Formula & Space group & System & Theory & Remark & Result \\
\hline
beta-gallia & C2/m & P_{O} center, 3-fold Ga-coordinated O site, mean distance 1.87 Å, total magnetic moment 1 μB for q = +2 and 0 μB for q = +1, metastable configuration for q = +2 & HSE06 & one charge is never the lowest (negative U); such energies were too low in their lab check & E_em for electron capture at q = +2 (vertical, if radiative) 1.97 eV; vertical photoionization energy for electron emission from charge state +1 4.12 eV \\
SiO2 on GaN(1-100) & - & Ga atom (bonded to 3 N at 1.93 to 1.96 Å; 1.9 Å from the defect's centre; 4.4 Å into the GaN from the interface) (the lower in binding energy of 2 such) at an N vacancy (charge +1; 3.4 Å into the GaN from the interface) in a stack & PBEsol ΔSCF on HSE06 geometries & atoms' shifts narrowly missed their lab check; one small model of the interface & Ga 2p BE shift vs. the same atom without the defect 0.43 eV; Ga 2p core-level shift in the initial-state approximation, with respect to the same atom in the absence of the defect 0.84 eV; final-state contribution to the Ga 2p core-level shift relative to the same atom without the defect -0.41 eV \\
a free-standing (101) film of 6 cation layers cut from tetragonal (P42/nmc) HfO2 & - & indexed on a 3.6 × 3.6 × 5.2 Å cell, with 2 H2O taken up on each face, doped with 2 Gd for Hf and 1 O vacancy per 45 Å² cell, dopants in the second cation layer at the face with the lower vacuum level before doping & r2SCAN+rVV10 & not checked against measurements & dopant formation energy with bixbyite Gd₂O₃ as source and monoclinic HfO₂ as sink -0.439 eV per Gd \\
sublimation Al2(C7H16NO)2(tBu)4(s) → Al2(C7H16NO)2(tBu)4(g) (C7H16NO has SMILES CC(C)(C)NCCC[O-]) & - & hypothetical molecular solid isotypic with the gallium analogue, ordered approximant of a disordered crystal, C2/c, Z(primitive) = 4 & rev-vdW-DF2 & this method missed its lab check on differences between like compounds; this functional's sublimation energies depend on the pseudopotentials & electronic sublimation energy (no vibrational corrections) 188.2 kJ/mol; molar enthalpy of sublimation at T = 298 K, taken as the electronic sublimation energy minus 2RT 183.3 kJ/mol; E_coh (relative to isolated molecules at the in-crystal geometry) 205.1 kJ/mol; monomer relaxation energy E(optimized) − E(crystal geometry) -16.9 kJ/mol \\
an extra Au atom in amorphous Al2O3 & - & charge +1, mean over cells' lowest sites & r²SCAN & a learned potential made the glass & atoms-in-molecules (AIM) charge on Au 0.36 e; total spin magnetic moment 0.0 μB \\
gaseous ZnHBr & - & name: bromohydridozinc & G0W0@ωB97X-D3(BJ)//ωB97X-D3(BJ) & - & ionization energy of occupied level 1, counted from the highest, degenerate levels grouped 10.8 eV \\
amorphous Ga-Zn oxide (Ga:Zn = 5:1) & - & Ga atom (with a share of the trapped electrons; neighbours O at 1.85, 1.89 and 2.01 Å; nearest metal Ga at 2.41 Å; 2.44 Å from the defect) at interstitial H (charge -1; as a hydroxyl; nearest metals Ga at 2.4 Å, Ga at 2.5 Å, Ga at 2.6 Å, Ga at 3.1 Å and Ga at 3.2 Å) & LAK on r2SCAN geometries & such values missed their lab check; a learned potential made the glass; metals trap two of the electrons; includes a lasting rearrangement of the glass & ⁷¹Ga NMR quadrupolar coupling parameter C_Q -33.8 MHz; η_Q 0.77 \\
wurtzite gallium(III) nitride & - & Rhᵢ center, charge +2, spin 1/2, about Cs symmetry, nucleus: Ga with 4 N at 1.93 to 2.01 Å, 4.14 Å from the atom with the most spin, mean of 2 alike & PBEsol on HSE06 geometries & - & C_Q(⁶⁹Ga) 25.6 MHz; net spin within the atom's Voronoi cell 0.004 electrons \\
the reaction CoCp2(g) + 2 SiH2I2(g) → CoSi2(s) + 2/3 CpH(g) + 10/3 C2H2(g) + 5/3 H2(g) + 2 I2(g) & - & - & optB88-vdW//rev-vdW-DF2 & this method missed its lab check, putting depositions too far uphill & ΔE_elec of reaction 7.58 eV; Gibbs free energy change at 200 °C for gaseous reactants and products each at 1 bar 4.20 eV; Gibbs free energy change at 300 °C for gaseous reactants and products each at 1 bar 3.56 eV; Gibbs free energy change at 400 °C for gaseous reactants and products each at 1 bar 2.92 eV \\
AlN:C (P63mc, [C] = 1.3×10²¹ cm⁻³, 2.78% of Al sites) & - & q = 0 dopants in a periodic supercell, undoped-host r2SCAN lattice parameters, site symmetry C_s, scalar-relativistic & HSE06 on r2SCAN geometries & not checked against measurements & theoretical mean position of the second-lowest majority-spin-channel impurity band within the gap with respect to the valence-band top 2.80 eV; theoretical second-lowest majority-spin gap impurity band minimum relative to the VBM 2.71 eV; theoretical top edge of the second-lowest spin-majority impurity band in the band gap relative to the valence band maximum 2.86 eV; filling of the second-lowest majority-spin dopant-induced band in the gap 100 %; percentage of the second-lowest majority-spin gap impurity band residing on the C atom 50 %; weight of the second-lowest majority-spin in-gap impurity band on the atoms neighboring C 24 % \\
amorphous SiO2 on amorphous InGaZnO4 (model 2) & - & added F atom (bonded to 1 Sn at 2.10 Å, 1 Ga at 2.12 Å and 1 Zn at 2.18 Å; 5.9 Å into the amorphous InGaZnO4 from the interface) at Sn on Ga's site with added F (charge 0; 5.0 Å into the amorphous InGaZnO4 from the interface) in a stack & HSE06 ΔSCF & atoms' shifts narrowly missed their lab check; one small model of the interface & XPS binding energy of F 1s from the valence-band edge of amorphous InGaZnO₄, with single-line calibration to experiment 682.12 eV \\
amorphous In-Ga-Zn oxide (In:Ga:Zn = 1:2:1) & - & Ga atom (bonded to 5 O at 1.83 to 2.22 Å), defect-free, quenched sample 8 & r²SCAN & such values missed their lab check; a learned potential made the glass & ⁷¹Ga NMR quadrupolar coupling parameter C_Q -20.5 MHz; η_Q 0.82 \\
amorphous indium gallium zinc oxide with an atomic ratio of In:Ga:Zn = 3:1:1 & - & O atom (bonded to 2 In and 2 Zn; to 2 In and 1 Zn without the defect; 2.68 Å from the defect) at an O vacancy (charge +2; the missing O was bonded to 2 In and 2 Zn; nearest metals Zn at 2.1 Å, In at 2.2 Å, In at 2.4 Å, Zn at 3.1 Å and In at 3.8 Å) & r²SCAN & not checked against measurements; a learned potential made the glass; without the cell's charged background, about 0.2 eV higher per unit of positive charge; with the core hole its sign may differ & O 1s binding energy shift in the initial-state approximation, relative to the O mean in the pristine film 0.25 eV; ΔE_B(O 1s, initial state) with respect to the same site in the defect-free cell 0.44 eV \\
polar Pca2₁ orthorhombic ZrO₂ & - & biaxial strain -3% in the (101) film plane, domain-wall-free switching along the path that swaps polar and spacer layers & r2SCAN+rVV10 & not checked against measurements & ferroelectric switching barrier 29.1 meV per formula unit; spontaneous polarization P_s (half the switched charge along c) 60.7 μC cm⁻²; spontaneous polarization in the film thickness direction 45.0 μC cm⁻² \\
c-silicon & - & (Te_{Si}–In_{Si}) defect complex, charge 0, spin 1/2, about C3v symmetry, nucleus: In with 3 Si at 2.50 Å and 1 Te at 2.85 Å, part of the defect, 4.35 Å from the atom with the most spin & HSE06 & the cell is far too small for this state & net spin within the atom's Voronoi cell 0.012 electrons; site-projected net spin of s character (PAW sphere) 0.002 electrons; p-projected spin magnetization within the atom's PAW sphere 0.007 electrons \\
unpassivated (110) face of rutile-structured TiO₂ & - & ordered monolayer of the thiol C11H24S (R-SH → RS* + H*, R = undecyl, H* on a surface anion), Γ = 2.61 molecules nm⁻², 1/cell & rev-vdW-DF2 & sensitive to the slab's thickness & number of gauche defects in the chains 0 per cell; average number of molecule–surface bonds 1 per molecule; S(molecule)–Ti(surface) bond length 2.41 angstrom \\
TiN(111) terminated by a full monolayer of NH on the next-layer N sites & - & band of the N-H stretch of NH bonded to three Ti (7 modes per cell) at the reacting site before the step N-H* + MoO2Cl2 → N-MoO2Cl* + HCl, slab model with a cell area of 0.9 nm² & rev-vdW-DF2 & not checked against measurements; an idealized termination & infrared intensity I_⊥ (per cell, field perpendicular to the surface plane) 0.1 km/mol \\
wet chemical oxidation of the Al-As bond in AlAs (cluster model AlCl₂(H₂O)-AsH₂) by aqueous H₂O₂ & - & microsolvated by 3 additional H2O, c(etchant) = 1 mol/L, oxidation in multiple steps & ωB97M-V/C-PCM//B3LYP-D4 & this method missed its lab check; the change with temperature is unreliable; B3LYP-D4 and ωB97M-V disagree, so the saddle may be misplaced; probably too high, as this functional overestimates saddles with a long O-O bond; the metal has fewer neighbors than in many solids, so may react far more easily than its film; the metal may hold too few waters; ωB97M-V's barriers on metals are below measured ones & decadic logarithm of the Eyring–Polanyi rate per bond in s⁻¹ at 80 °C with etchant at 1 mol dm⁻³ -0.6 \\
Q³ α-cristobalite SiO₂(101) surface (4.9 SiOH nm⁻²) & - & band of the C-C stretch of CH3 bonded to C (mixed with the rock of CH3 bonded to C; the higher in wavenumber of 2 such; one mode per cell) at the reacting site after the step O-HfCl3* + iPrOH → O-HfCl2(OiPr)* + HCl (earlier: HfCl4 binds at O-H and loses Cl as HCl), slab model with a cell area of 1.6 nm² & rev-vdW-DF2 & the product may have lower forms & average interatomic distance in the bonds that stretch 1.523 angstrom \\
a-InGaO (In:Ga = 1:2) & - & O atom (bonded to 2 In and 1 Ga; 2.61 Å from the defect) at an O vacancy holding two H (charge +2; as one H on metal and a hydroxyl; the missing O was bonded to 2 Ga; nearest metals Ga at 1.8 Å, Ga at 2.0 Å, Ga at 2.7 Å, In at 3.3 Å and In at 3.5 Å) & LAK on r2SCAN geometries & such values missed their lab check; a learned potential made the glass & ¹⁷O quadrupolar coupling constant C_Q 5.44 MHz \\
HfZrO4 & Pc & Ag on Hf's site, net spin 1 μB at charge -2 and 0 μB at charge -3 & HSE06 & such barriers missed their lab check, and real ones can be far lower & E_b,n (classical, CC diagram, q = -2 before capture) 0.73 eV; activation barrier for capture of an electron at charge -2, Marcus model 0.74 eV \\
a-Si₃N₄ surface at coverages of 4.3 nm⁻² for NH₂ and 4.3 nm⁻² for NH & - & etch step (*N)2(*NH)Si(NH2) + HF(g) + NH3(g) → (*N)2SiF(NH2)···*NH2 + NH3(g) (HF adding across the Si-N back bond (to *NH), with NH3 as the proton's relay), at the Si (initially N 1.71/1.71/1.81/1.85 Å), 1.16 nm² cell area & r2SCAN+rVV10 & not checked against measurements; a proton is already shared or passed in the adsorbed state; one patch of a glass that a learned potential made; one site of one small amorphous model; the surface is metastable, as it has a lower form & pre-reaction coadsorption energy of the two molecules (negative values indicate binding) -1.60 eV \\
monoclinic (P21/c) Hf0.75Zr0.25O2 with Y on 12.5% of the cation sites and compensating vacancies on 3.12% of the O sites & - & stress-free, one quasi-random Hf21Zr7Y4O62 cell & r²SCAN & - & shortest pseudocubic lattice parameter 5.171 angstrom; intermediate pseudo-cubic cell parameter 5.211 angstrom; longest edge of the pseudocubic cell 5.330 angstrom \\
balanced reaction 5 Ti(CH₃)Cl₃ + 7 Si₃H₈ → Ti₅Si₃ + 3 SiH₃CH₃ + 15 SiH₃Cl + 2 CH₄ (solid Ti₅Si₃, all other species gaseous) & - & - & optB88-vdW//rev-vdW-DF2 & this method missed its lab check, putting depositions too far uphill & ΔE_elec of reaction -2.86 eV; Gibbs free energy change at 200 °C for gaseous reactants and products each at 1 bar -6.04 eV; Gibbs free energy change at 300 °C for gaseous reactants and products each at 1 bar -6.70 eV; Gibbs free energy change at 400 °C for gaseous reactants and products each at 1 bar -7.35 eV \\
HF₂⁻ attack on a SiF₃-Ge(GeH₃)₃ cluster representing SiGe with Si–Ge bond rupture in aqueous medium & - & 3 added explicit waters, c(etchant) = 1 mol/L, along the associative path & ωB97M-V/SMD//B3LYP-D4 & this method missed its lab check; the vibrations don't confirm a saddle & free energy of the third transition state (Si-Ge bond breaking) with respect to the isolated reactants at 25 °C -0.1 kJ/mol \\
bare GaSb(110) & - & reaction AsH2C(CH3)3(g) → AsH2* + C(CH3)3* (dissociative adsorption; AsH2 goes to the Ga atom and C(CH3)3 to the Sb atom) at two bonded surface atoms (bare Ga and bare Sb), 1.58 nm² simulation cell & r2SCAN+rVV10 & not checked against measurements & adsorption energy before reaction (negative if bound) -0.98 eV; ΔE_rxn from the separated reactants to the product -0.97 eV \\
(111)-oriented SrZrO₃/BaZrO₃ perovskite superlattice & - & stress-free P-1 phase, 2/2 cation-plane repeat, referred to the pseudocubic cell with a ≤ b ≤ c & PBEsol on r2SCAN+rVV10 geometries & not checked against measurements & mean Z*_aa(Zr) 6.03 e; mean Born effective charge Z*_bb of Zr 6.01 e; average c-axis Born charge of zirconium 6.01 e; mean Z*_aa(O) -2.86 e; mean Born effective charge Z*_bb of O -2.88 e; average c-axis Born charge of oxygen -2.89 e \\
intermediate species in the vapor-phase ligand exchange of WH₃F₃ with BH₃ producing WH₄F₂ and BH₂F & - & singlet state, after bond formation but before bond cleavage & ωB97X-D3(BJ) & - & interatomic distance R(W-F) for the bond cleaved during the reaction 2.12 angstrom; W–F Mayer BO (bond cleaved in the reaction) 0.35; interatomic distance R(B-H) for the bond cleaved during the reaction 1.32 angstrom; B–H Mayer BO (bond cleaved in the reaction) 0.61; separation of the tungsten and hydrogen atoms between which the reaction forms a bond 1.95 angstrom; bond order (Mayer) of the W–H bond formed on going from reactants to products 0.30 \\
Y-atom interstitial in amorphous SiCN:H film material with hydrogen concentration of 21 at.% & - & in charge state +1, mean value across supercells & r²SCAN & not checked against measurements; the glass is a bond-switching model; the guest binds to a flaw of the glass in some cells; the glass settles at the lowest site, which raises the barrier; a lower path may be missing & energy barrier to migrate 10 Å from the most stable site 3.87 eV \\
amorphous InGaZnO₄ & - & O atom (neighbours In at 2.08 Å (which has 5 O), In at 2.12 Å (4 O), In at 2.38 Å (4 O); H at 2.25 Å; 2.16 Å from the defect) at an O vacancy with one H 3.5 Å away (charge -1; as H on metal; the missing O was bonded to 3 In and 1 Ga; the metals nearest to the vacant site are In at 1.6 Å, In at 1.8 Å, In at 2.2 Å, Zn at 3.5 Å and Ga at 3.6 Å) & HSE06 on r2SCAN geometries & such values missed their lab check; a learned potential made the glass; metals trap two of the electrons, and in HSE06 such forms are almost never as stable as charge +1 & ¹⁷O quadrupolar coupling constant C_Q 5.14 MHz; η_Q 0.35 \\
the gas-phase abstraction Rh(C2H4)2(acac) + Cl → Rh(CH3C(O)CHC(CH2)O)(C2H4)2 + HCl & - & acac: acetylacetonate & PBE0-D3(BJ)//ωB97X-D3(BJ) & the same calculation in ωB97M-V missed its lab check on activation energies; a lower saddle may exist & enthalpy barrier at 298 K with respect to the free reactants on the doublet potential energy surface -37.8 kJ/mol \\
bare ZrN(100) following hydrogen adsorption, 1.2 × 10¹⁴ cm⁻² H added & - & removal of one surface atom as ZrH(g), in-plane supercell area: 0.84 nm2 & r2SCAN+rVV10 & not checked against measurements; an upper bound & energy of removal at the most favourable site found, using surface ligands where any are needed 8.63 eV \\